Computed values

Br at the Mo Σ3 (112) symmetric tilt GB with [1-10] tilt axis (bcc), A = 0.73 nm² per solute by DFT-PBEsol (remark: the same calculation in r2SCAN missed its lab check) -> segregation energy from a substitutional site in bulk Mo (negative if bound) (most stable site) -0.40 eV